Simulation summary

## a-In–Ga–Zn–O with cation ratio In:Ga:Zn = 4:2:3, O atom (bonded to 2 In and 2 Ga; 2.85 Å from the defect) at interstitial H (charge -1; as H on metal; nearest metals Zn at 1.6 Å, Zn at 2.0 Å, Ga at 2.5 Å, In at 3.2 Å and In at 3.2 Å)
HSE06 on r2SCAN geometries results
remark: such values missed their lab check; a learned potential made the glass; usually not the lowest form at this charge
¹⁷O NMR quadrupolar coupling parameter C_Q: 3.34 MHz

## a-In–Ga–Zn–O with cation ratio In:Ga:Zn = 3:1:2, O atom (bonded to 1 In, 1 Ga and 1 Zn; 3.19 Å from the defect) at an O vacancy holding one H (charge +1; as H on metal; the missing O was bonded to 3 In and 1 Ga; nearest metals In at 2.0 Å, In at 2.2 Å, In at 2.3 Å, Ga at 2.8 Å and Zn at 3.2 Å)
LAK on r2SCAN geometries results
remark: such values missed their lab check; a learned potential made the glass
¹⁷O NMR quadrupolar coupling parameter C_Q: 4.53 MHz

## a-In–Ga–Zn–O with cation ratio In:Ga:Zn = 1:3:2, O atom (bonded to 1 In, 1 Ga and 2 Zn; 2.63 Å from the defect) at interstitial H (charge -1; as H on metal; nearest metals Zn at 1.7 Å, Zn at 1.7 Å, Zn at 2.4 Å, Zn at 3.1 Å and In at 3.1 Å)
LAK on r2SCAN geometries results
remark: such values missed their lab check; a learned potential made the glass; usually not the lowest form at this charge
¹⁷O NMR quadrupolar coupling parameter C_Q: 1.49 MHz

## amorphous InGaZnO4 (cooled at 270 K/ps), O atom (of a hydroxyl; neighbours Zn at 2.04 Å (which has 6 O), Zn at 2.06 Å (4 O), In at 2.24 Å (6 O); H at 0.975 Å; 0.98 Å from the defect) at interstitial H (charge +1; as a hydroxyl; nearest metals Zn at 2.4 Å, Zn at 2.5 Å, Ga at 2.6 Å, In at 2.8 Å and Zn at 2.8 Å)
LAK on r2SCAN geometries results
remark: such values missed their lab check; a learned potential made the glass; includes a lasting rearrangement of the glass
¹⁷O NMR quadrupolar coupling parameter C_Q: -5.99 MHz
electric-field-gradient (EFG) asymmetry η: 0.34

## a-In–Ga–Zn–O with cation ratio In:Ga:Zn = 3:1:1, O atom (bonded to 2 In and 1 Zn; to 3 In and 1 Zn without the defect; 3.61 Å from the defect) at interstitial H (charge +1; as a hydroxyl; nearest metals In at 2.6 Å, In at 2.7 Å, Zn at 2.9 Å, In at 2.9 Å and In at 3.1 Å)
r2SCAN results
remark: such values missed their lab check; a learned potential made the glass
¹⁷O NMR quadrupolar coupling parameter C_Q: 2.71 MHz
electric-field-gradient (EFG) asymmetry η: 0.39

## a-In–Ga–Zn–O with cation ratio In:Ga:Zn = 2:1:1, O atom (bonded to 2 In and 1 Ga at 1.90 to 2.11 Å), defect-free, quenched sample 5
r2SCAN results
remark: such values missed their lab check; a learned potential made the glass
¹⁷O NMR quadrupolar coupling parameter C_Q: 4.73 MHz
electric-field-gradient (EFG) asymmetry η: 0.49

## amorphous In-Zn oxide (In:Zn = 1:3), O atom (bonded to 2 In and 2 Zn; 3.96 Å from the defect) at an O vacancy (charge 0; the missing O was bonded to 2 In and 2 Zn; nearest metals In at 1.7 Å, Zn at 2.3 Å, In at 2.5 Å, Zn at 2.6 Å and Zn at 3.1 Å)
r2SCAN results
remark: such values missed their lab check; a learned potential made the glass; it may ionize in a larger cell; includes a lasting rearrangement of the glass
¹⁷O NMR quadrupolar coupling parameter C_Q: -2.24 MHz
electric-field-gradient (EFG) asymmetry η: 0.32

## amorphous In-Ga-O with In:Ga = 1:1, O atom (bonded to 1 In and 2 Ga; 3.63 Å from the defect) at an O vacancy (charge 0; the missing O was bonded to 3 In and 1 Ga; nearest metals Ga at 1.8 Å, In at 1.8 Å, In at 2.2 Å, In at 2.5 Å and Ga at 3.3 Å)
LAK on r2SCAN geometries results
remark: such values missed their lab check; a learned potential made the glass
¹⁷O NMR quadrupolar coupling parameter C_Q: 4.88 MHz

## amorphous In-Ga-O with In:Ga = 1:5, O atom (bonded to 3 Ga; 3.69 Å from the defect) at interstitial H (charge -1; as a hydroxyl; nearest metals Ga at 2.6 Å, Ga at 2.6 Å, In at 2.8 Å, Ga at 3.1 Å and Ga at 3.1 Å)
r2SCAN results
remark: such values missed their lab check; a learned potential made the glass; metals trap two of the electrons, and in HSE06 such forms are almost never as stable as charge +1
¹⁷O NMR quadrupolar coupling parameter C_Q: 3.29 MHz
electric-field-gradient (EFG) asymmetry η: 0.51

## a-In–Ga–Zn–O with cation ratio In:Ga:Zn = 1:2:1, O atom (bonded to 1 In and 2 Ga; 2.85 Å from the defect) at interstitial H (charge -1; as a hydroxyl; nearest metals Ga at 2.3 Å, In at 2.5 Å, Ga at 2.6 Å, In at 2.8 Å and Ga at 2.9 Å)
r2SCAN results
remark: such values missed their lab check; a learned potential made the glass; it may ionize in a larger cell; metals trap two of the electrons, and in HSE06 such forms are almost never as stable as charge +1; includes a lasting rearrangement of the glass
¹⁷O NMR quadrupolar coupling parameter C_Q: 5.33 MHz
electric-field-gradient (EFG) asymmetry η: 0.41

## a-In–Ga–Zn–O with cation ratio In:Ga:Zn = 2:2:1, O atom (bonded to 4 In; 3.68 Å from the defect) at interstitial H (charge -1; as H on metal; nearest metals Zn at 1.6 Å, In at 2.0 Å, In at 3.3 Å, Ga at 3.4 Å and In at 3.6 Å)
LAK on r2SCAN geometries results
remark: such values missed their lab check; a learned potential made the glass; usually not the lowest form at this charge; includes a lasting rearrangement of the glass
¹⁷O NMR quadrupolar coupling parameter C_Q: -2.42 MHz

## amorphous In-Ga-Zn oxide (In:Ga:Zn = 1:1:4), O atom (bonded to 2 Ga and 1 Zn; 2.77 Å from the defect) at interstitial H (charge -1; as a hydroxyl; nearest metals Ga at 2.4 Å, Zn at 2.5 Å, Zn at 2.6 Å, Ga at 2.8 Å and Ga at 3.0 Å)
LAK on r2SCAN geometries results
remark: such values missed their lab check; a learned potential made the glass; it may ionize in a larger cell; metals trap two of the electrons, and in HSE06 such forms are almost never as stable as charge +1
¹⁷O NMR quadrupolar coupling parameter C_Q: 4.72 MHz

## a-In–Ga–Zn–O with cation ratio In:Ga:Zn = 5:1:6, O atom (bonded to 2 In and 2 Zn; 3.50 Å from the defect) at an O vacancy (charge +2; the missing O was bonded to 1 In and 3 Zn; nearest metals Zn at 1.8 Å, Zn at 2.4 Å, Zn at 2.5 Å, Zn at 2.9 Å and In at 3.2 Å)
r2SCAN results
remark: such values missed their lab check; a learned potential made the glass
¹⁷O NMR quadrupolar coupling parameter C_Q: 3.30 MHz
electric-field-gradient (EFG) asymmetry η: 0.67

## a-In–Ga–Zn–O with cation ratio In:Ga:Zn = 1:3:6, O atom (bonded to 2 In and 2 Zn; 4.00 Å from the defect) at an O vacancy (charge +2; the missing O was bonded to 1 Ga and 3 Zn; nearest metals Zn at 2.2 Å, Ga at 2.5 Å, Zn at 2.6 Å, Zn at 2.7 Å and Zn at 3.4 Å)
LAK on r2SCAN geometries results
remark: such values missed their lab check; a learned potential made the glass
¹⁷O NMR quadrupolar coupling parameter C_Q: -2.03 MHz

## amorphous In2O3, O atom (bonded to 3 In; 3.98 Å from the defect) at interstitial H (charge -1; as a hydroxyl; nearest metals In at 2.7 Å, In at 2.8 Å, In at 2.9 Å, In at 3.0 Å and In at 3.1 Å)
HSE06 on r2SCAN geometries results
remark: such values missed their lab check; a learned potential made the glass; it may ionize in a larger cell; metals trap two of the electrons, and in HSE06 such forms are almost never as stable as charge +1
¹⁷O NMR quadrupolar coupling parameter C_Q: 5.69 MHz

## amorphous In-Ga-Zn oxide (In:Ga:Zn = 5:1:3), O atom (bonded to 2 In and 1 Zn at 1.90 to 2.14 Å), defect-free, quenched sample 4
r2SCAN results
remark: such values missed their lab check; a learned potential made the glass
¹⁷O NMR quadrupolar coupling parameter C_Q: 4.42 MHz
electric-field-gradient (EFG) asymmetry η: 0.66

## a-In–Ga–Zn–O with cation ratio In:Ga:Zn = 2:1:2, O atom (bonded to 1 Ga and 3 Zn at 1.91 to 2.16 Å), defect-free, quenched sample 2
r2SCAN with semicore states results
remark: such values missed their lab check; a learned potential made the glass
¹⁷O NMR quadrupolar coupling parameter C_Q: -1.98 MHz

## amorphous In-Ga-O with In:Ga = 1:2, O atom (bonded to 1 In and 2 Ga at 1.87 to 2.06 Å), defect-free, quenched sample 1
LAK on r2SCAN geometries results
remark: such values missed their lab check; a learned potential made the glass
¹⁷O NMR quadrupolar coupling parameter C_Q: 4.24 MHz

## amorphous In-Zn-O with In:Zn = 1:2, O atom (of a hydroxyl; neighbours Zn at 2.03 Å (which has 4 O), In at 2.20 Å (6 O); H at 0.985 Å; 0.99 Å from the defect) at interstitial H (charge -1; as a hydroxyl; nearest metals Zn at 2.4 Å, In at 2.4 Å, In at 2.8 Å, Zn at 3.0 Å and In at 3.0 Å)
HSE06 on r2SCAN geometries results
remark: such values missed their lab check; a learned potential made the glass; it may ionize in a larger cell; metals trap two of the electrons, and in HSE06 such forms are almost never as stable as charge +1; the sign means little, as η is near 1
¹⁷O NMR quadrupolar coupling parameter C_Q: 6.02 MHz
electric-field-gradient (EFG) asymmetry η: 0.89

## a-In–Ga–Zn–O with cation ratio In:Ga:Zn = 4:1:1, O atom (bonded to 4 In; 2.82 Å from the defect) at an O vacancy (charge +2; the missing O was bonded to 3 In and 1 Ga; nearest metals In at 2.2 Å, Ga at 2.2 Å, In at 2.4 Å, In at 2.7 Å and Zn at 3.0 Å)
LAK on r2SCAN geometries results
remark: such values missed their lab check; a learned potential made the glass; includes a lasting rearrangement of the glass
¹⁷O NMR quadrupolar coupling parameter C_Q: 3.69 MHz

## amorphous Ga-Zn oxide (Ga:Zn = 5:1), O atom (bonded to 4 Ga; 3.13 Å from the defect) at an O vacancy holding one H (charge -1; as H on metal; the missing O was bonded to 3 Ga; nearest metals Ga at 1.3 Å, Ga at 2.0 Å, Ga at 2.4 Å, Ga at 3.0 Å and Ga at 3.5 Å)
HSE06 on r2SCAN geometries results
remark: such values missed their lab check; a learned potential made the glass; metals trap two of the electrons, and in HSE06 such forms are almost never as stable as charge +1
¹⁷O NMR quadrupolar coupling parameter C_Q: 2.43 MHz

## amorphous In-Ga-O with In:Ga = 3:1, O atom (bonded to 1 In and 2 Ga at 1.81 to 2.31 Å), defect-free, quenched sample 3
r2SCAN results
remark: such values missed their lab check; a learned potential made the glass
¹⁷O NMR quadrupolar coupling parameter C_Q: 6.07 MHz
electric-field-gradient (EFG) asymmetry η: 0.21

## amorphous In-Zn-O with In:Zn = 1:1, O atom (bonded to 2 In and 2 Zn at 1.97 to 2.28 Å) (the higher in coupling of 2 such), defect-free, quenched sample 1
HSE06 on r2SCAN geometries results
remark: such values missed their lab check; a learned potential made the glass
¹⁷O NMR quadrupolar coupling parameter C_Q: 2.74 MHz

## amorphous In-Ga oxide (In:Ga = 2:1), O atom (bonded to 2 In and 1 Ga; 2.63 Å from the defect) at interstitial H (charge -1; as H on metal; nearest metals Ga at 1.8 Å, In at 1.8 Å, In at 2.9 Å, Ga at 3.0 Å and Ga at 3.3 Å)
LAK on r2SCAN geometries results
remark: such values missed their lab check; a learned potential made the glass; usually not the lowest form at this charge; the sign means little, as η is near 1
¹⁷O NMR quadrupolar coupling parameter C_Q: -3.71 MHz